DFT results

Q: What does r2SCAN give for intermetallic MoTi₈ [I4/mmm]?
A: The energy of formation is 0.1 eV per atom.

Q: What does DD-RSH-CAM give for Al2 Cd1 Se1 Te3 [P1] (+3% uniaxial strain along [010], other dimensions held)?
A: The calculated band gap is 2.6 eV.

Task: estimate the r2SCAN result for CuAgGe4P6 [Cm].
Answer: mean distance from Cu to its 4 nearest neighbours 2.277 Å and mean distance from Ag to its 4 nearest neighbours 2.432 Å

Task: estimate the r²SCAN+D3(BJ)-ATM result for orthorhombic LaTaO₄ (-3.6% biaxial strain in the (010) plane, other dimensions held).
Answer: calculated smallest direct gap 3.981 eV

Q: What does PBEsol give for Sn7C [Pmm2] (+1.5% uniaxial strain along [001])?
A: The density of states within about 0.2 eV of the Fermi level is 0.222 states/eV per atom, the energy relative to the unstrained cell is 0.844 meV/atom and the uniaxial stress, positive in tension is 0.639 GPa.

Q: What does PBEsol give for F1 Li1 Rb2 Te1 [P4/mmm]?
A: The elastic constant C13 is 19.23 GPa, the elastic constant C33 is 29.42 GPa, the elastic constant C44 is 22.25 GPa, the Poisson's ratio (Hill average) is 0.309, the longitudinal speed of sound in a polycrystal is 3.107 km/s and the transverse speed of sound in a polycrystal is 1.632 km/s.

Task: estimate the HSE03 result for intermetallic Cr₃MnGa₂ [P4mm].
Answer: calculated band gap 0.0 eV

Q: What does r2SCAN give for Ga3AlN3As [Pm] (-2.4% biaxial strain in the (001) plane)?
A: The volume is 13 Å³ per atom.

Task: estimate the r2SCAN result for intermetallic TaRuNiCu [Pmmm] (-1.6% biaxial strain in the (001) plane) (remark: without LO-TO splitting).
Answer: top optical phonon 263 cm⁻¹

Task: estimate the PBEsol result for the hafnium cobalt nitride Hf₂CoN [Cmcm] (-2.4% uniaxial strain along [010]) (remark: without LO-TO splitting).
Answer: top optical phonon 516 cm⁻¹

Task: estimate the PBEsol result for ordered ZnS₀.₂Se₀.₈ [I4̄m2].
Answer: elastic constant C13 55.12 GPa, elastic constant C33 91.76 GPa, elastic constant C44 40.89 GPa, Poisson's ratio (Hill average) 0.307, longitudinal speed of sound in a polycrystal 4.560 km/s and transverse speed of sound in a polycrystal 2.405 km/s

Task: estimate the HSE06 result for the niobium tungsten titanium silicide Nb₂WTiSi₄ [Pmm2].
Answer: density of states within about 0.2 eV of the Fermi level 0.311 states/eV per atom

Task: estimate the r2SCAN result for ordered Sn₀.₂Ge₀.₁Si₀.₇ [Imm2] (remark: doubtful: the gap is so narrow that the bands may be inverted).
Answer: mean electron mass 0.30 electron masses

Task: estimate the MACE-MPA-0 (machine-learned potential) result for intermetallic Zr₄NiPd [I422].
Answer: lowest optical phonon at the zone centre (negative if imaginary) 76.94 cm⁻¹

Q: What does HSE06 give for Au3SeF2 [Immm]?
A: The volume is 19 Å³ per atom.

Q: What does HISS give for the lanthanum nickel silicide LaNi₂Si [R3̄m] (remark: doubtful: the average over energy may be far from the value at the Fermi level itself, and can even change the other way)?
A: The density of states within about 0.2 eV of the Fermi level is 0.428 states/eV per atom.

Task: estimate the HSE06 result for intermetallic ScTiCu₄Al₂ [P4/mmm].
Answer: calculated band gap 0.0 eV

Q: What does r2SCAN give for Rb2LiIrBr6 [P-3m1]?
A: The volume is 31 Å³ per atom.

Q: What does r2SCAN give for Ga4Al3P7 [R3m] (remark: without LO-TO splitting)?
A: The top optical phonon is 473 cm⁻¹.

Q: What does r²SCAN+rVV10 give for SnS [Cmc21]?
A: The longest distance from Sn to its first shell of neighbours is 2.659 Å.

Q: What does PET-MAD-S 1.6 (machine-learned potential) give for ordered Al₀.₈Ga₀.₂N [R3̄m]?
A: The lowest optical phonon at the zone centre (negative if imaginary) is 131.2 cm⁻¹, the mean lattice thermal conductivity at 300 K is 17.46 W/(m K), the lattice thermal conductivity across the c axis at 300 K is 19.60 W/(m K), the lattice thermal conductivity along the c axis at 300 K is 13.20 W/(m K) and the mean lattice thermal conductivity at 300 K with a single isotope of each element is 17.53 W/(m K).

Task: estimate the r2SCAN result for B1 P1 [P6₃/mmc].
Answer: density 3.361 g/cm³, mean distance to the nearest neighbour 2.177 Å, lattice constant a 3.063 Å, lattice constant c 5.083 Å and shortest distance from B to another atom 2.177 Å
Experiment gives B1 P1 (sphalerite, F-43m) a density of 2.97 g/cm³ (theoretical (X-ray) density).

Q: What does r2SCAN give for intermetallic Y₃CoNi₂ [P4/mmm]?
A: The net moment is 0.2 μB per atom.

Task: estimate the DD-r²SCANH result for cinnabar (HgS) [P3₂21] (+1.5% uniaxial strain along [0001]).
Answer: calculated smallest direct gap 2.396 eV
In experiments on unstrained HgS (P3121), the band gap is 2.0 eV (red form).

Task: estimate the PET-MAD-S 1.6 (machine-learned potential) result for C3 Ge7 [Imm2].
Answer: elastic Debye temperature 456.4 K

Task: estimate the HSE06 result for Ba3SiO [Imma].
Answer: energy of formation -1.3 eV per atom

Q: What does PBEsol give for C1 Ge4 Si5 [R3m] (-2% uniaxial strain along [0001])?
A: The lowest optical phonon at the zone centre (negative if imaginary) is 57.91 cm⁻¹.

Q: What does PET-MAD-S 1.6 (machine-learned potential) give for Pt3Au2 [P-3m1]?
A: The elastic constant C44 is 13.18 GPa, the Poisson's ratio (Hill average) is 0.415, the longitudinal speed of sound in a polycrystal is 3.400 km/s, the transverse speed of sound in a polycrystal is 1.295 km/s and the elastic Debye temperature is 172.7 K.

Task: estimate the PBEsol result for the lithium thallium rhodium oxide Li₂TlRhO₄ [P2/m].
Answer: energy of formation -1.2 eV per atom

Task: estimate the LDA result for intermetallic CuPtAg₄ [C2/m].
Answer: energy of formation 0.1 eV per atom

Q: What does PBE0 give for wurtzite CdO [P6₃mc] (-1% uniaxial strain along [1-100])?
A: The calculated smallest direct gap is 1.750 eV.
When unstrained CdO (Fm-3m) is measured, the smallest direct gap is 2.28 eV.

Task: estimate the PBEsol result for Ga5P3As2 [R3m].
Answer: calculated smallest direct gap 1.083 eV
When GaP0.6As0.4 (alloy, F-43m) is measured, the smallest direct gap is 2.16 eV (polycrystal, 1e+17 carriers per cm³, 300 K, electroreflectance).